First-principles data

- Cl_i in a-In-Ga-Zn-O (In:Ga:Zn = 10:1:1), charge -1, as a chloride ion, with Cl bonded to Zn at 2.37 Å, In at 2.72 Å: r²SCAN (remark: a learned potential made the glass) ω_max of the defect (harmonic, host fixed) 217 1/cm, atoms-in-molecules (AIM) charge on that chlorine atom -0.69 e
- low-density a-InGaZnO4 (4.75 g/cm³) with interstitial O, charge -2, as an oxide ion, with O bonded to Zn at 2.01 Å, In at 2.16 Å, Zn at 2.17 Å, In at 2.26 Å: r²SCAN (remark: a learned potential made the glass) ω_max of the defect (harmonic, host fixed) 529 1/cm, atoms-in-molecules (AIM) charge on that oxygen atom -1.28 e
- O_i in a-In-Ga-Zn-O (In:Ga:Zn = 1:4:1), charge -2, as an oxide ion, with O bonded to Ga at 1.90 Å, Ga at 1.92 Å, Zn at 1.93 Å: r²SCAN (remark: a learned potential made the glass) ω_max of the defect (harmonic, host fixed) 618 1/cm, atoms-in-molecules (AIM) charge on that oxygen atom -1.31 e
- O-site N in amorphous In-Ga mixed oxide ([In]:[Ga] = 1:2), charge -1, as a nitride ion, with N bonded to Ga at 1.87 Å, Ga at 1.93 Å, In at 2.11 Å, In at 2.19 Å: r²SCAN (remark: a learned potential made the glass) ω_max of the defect (harmonic, host fixed) 713 1/cm, atoms-in-molecules (AIM) charge on that nitrogen atom -1.59 e
- Cl_i in a-In-Ga-Zn-O (In:Ga:Zn = 1:2:1), charge -1, as a chloride ion, with Cl bonded to In at 2.57 Å, In at 2.82 Å: r²SCAN (remark: a learned potential made the glass) ω_max of the defect (harmonic, host fixed) 244 1/cm, atoms-in-molecules (AIM) charge on that chlorine atom -0.68 e
- F on O's site in amorphous In-Ga-Zn oxide (In:Ga:Zn = 1:1:2), charge -1, as a fluoride ion, with two electrons trapped near it, with F bonded to Ga at 1.93 Å, Ga at 2.01 Å: r²SCAN (remark: a learned potential made the glass; in a larger cell the conduction band may take its electrons) ω_max of the defect (harmonic, host fixed) 386 1/cm, atoms-in-molecules (AIM) charge on that fluorine atom -0.79 e
- one N atom replacing one O atom in amorphous In-Ga-Zn oxide (In:Ga:Zn atomic ratio 1:1:4), charge -1, as a nitride ion, with N bonded to Zn at 1.88 Å, Zn at 1.97 Å, In at 2.15 Å, In at 2.21 Å: r²SCAN (remark: a learned potential made the glass) ω_max of the defect (harmonic, host fixed) 588 1/cm, atoms-in-molecules (AIM) charge on that nitrogen atom -1.52 e
- interstitial O in amorphous In-Zn oxide (In:Zn = 5:1), charge -2, as an oxide ion, with O bonded to Zn at 2.01 Å, In at 2.17 Å, In at 2.18 Å, Zn at 2.25 Å: r²SCAN (remark: a learned potential made the glass) ω_max of the defect (harmonic, host fixed) 444 1/cm, atoms-in-molecules (AIM) charge on that oxygen atom -1.31 e
- one F atom replacing one O atom in amorphous In-Ga-Zn oxide (In:Ga:Zn atomic ratio 3:2:1), net charge +1, twofold-coordinated fluoride, Ga–F = 1.90 Å, Zn–F = 2.16 Å: r²SCAN (remark: a learned potential made the glass) ω_max of the defect (harmonic, host fixed) 391 1/cm, atoms-in-molecules (AIM) charge on that fluorine atom -0.79 e
- fluorine interstitial in a-Ga2O3, q = -1, fluoride, d(F–Ga) = 1.92 Å, 1.92 Å: r²SCAN (remark: a learned potential made the glass) ω_max of the defect (harmonic, host fixed) 493 1/cm, atoms-in-molecules (AIM) charge on that fluorine atom -0.78 e
- F on O's site in amorphous In-Ga-Zn oxide (In:Ga:Zn = 2:1:1), charge -1, as a fluoride ion, with two electrons trapped near it, with F bonded to Ga at 1.99 Å, In at 2.22 Å, Zn at 2.24 Å: r²SCAN (remark: a learned potential made the glass) ω_max of the defect (harmonic, host fixed) 365 1/cm, atoms-in-molecules (AIM) charge on that fluorine atom -0.81 e
- one F atom replacing one O atom in amorphous In-Ga-Zn oxide (In:Ga:Zn atomic ratio 3:1:1), charge -1, as a fluoride ion, with two electrons trapped near it, with F bonded to Ga at 1.98 Å, In at 2.17 Å, Zn at 2.33 Å: r²SCAN (remark: a learned potential made the glass; the ion has left its site, so it's more like an interstitial near a neutral vacancy; in a larger cell the conduction band may take its electrons) ω_max of the defect (harmonic, host fixed) 432 1/cm, atoms-in-molecules (AIM) charge on that fluorine atom -0.80 e
- interstitial F in amorphous In-Ga-Zn oxide (In:Ga:Zn = 2:3:1), charge -1, as a fluoride ion, with F bonded to In at 2.09 Å, In at 2.23 Å: r²SCAN (remark: a learned potential made the glass) ω_max of the defect (harmonic, host fixed) 418 1/cm, atoms-in-molecules (AIM) charge on that fluorine atom -0.79 e
- extra H2O (molecular or dissociated to form two hydroxyls) in amorphous In2O3, charge 0, as two hydroxyls, with O bonded to In at 2.14 Å, In at 2.21 Å, In at 2.64 Å, and O bonded to In at 2.25 Å, In at 2.29 Å, In at 2.30 Å: r²SCAN (remark: a learned potential made the glass) ω_max of the defect (harmonic, host fixed) 3706 1/cm, mean QTAIM charge of those O atoms -1.27 e
- O-site F in amorphous In-Ga mixed oxide ([In]:[Ga] = 2:1), charge -1, as a fluoride ion, with two electrons trapped near it, with F bonded to Ga at 2.03 Å, In at 2.12 Å: r²SCAN (remark: a learned potential made the glass) ω_max of the defect (harmonic, host fixed) 431 1/cm, atoms-in-molecules (AIM) charge on that fluorine atom -0.81 e
- Cl_i in a-In-Ga-Zn-O (In:Ga:Zn = 5:1:6), charge -1, as a chloride ion, with Cl bonded to Zn at 2.42 Å, Ga at 2.69 Å, Zn at 2.75 Å, In at 2.85 Å: r²SCAN (remark: a learned potential made the glass) ω_max of the defect (harmonic, host fixed) 214 1/cm, atoms-in-molecules (AIM) charge on that chlorine atom -0.70 e
- F_i in a-In-Ga-Zn-O (In:Ga:Zn = 4:1:1), total charge -1, fluoride configuration, first shell of F: 3 In at 2.11, 2.15 and 2.64 Å: r²SCAN (remark: a learned potential made the glass) ω_max of the defect (harmonic, host fixed) 462 1/cm, atoms-in-molecules (AIM) charge on that fluorine atom -0.80 e
- O-site N in amorphous Ga-Zn mixed oxide ([Ga]:[Zn] = 1:5), charge -1, as a nitride ion, with N bonded to Zn at 1.87 Å, Zn at 1.93 Å, Zn at 1.97 Å, Zn at 1.99 Å: r²SCAN (remark: a learned potential made the glass) ω_max of the defect (harmonic, host fixed) 646 1/cm, atoms-in-molecules (AIM) charge on that nitrogen atom -1.51 e
- one F atom replacing one O atom in amorphous In-Ga-Zn oxide (In:Ga:Zn atomic ratio 4:2:3), charge +1, as a fluoride ion, with F bonded to Ga at 1.85 Å, Zn at 2.12 Å, In at 2.46 Å: r²SCAN (remark: a learned potential made the glass) ω_max of the defect (harmonic, host fixed) 490 1/cm, atoms-in-molecules (AIM) charge on that fluorine atom -0.79 e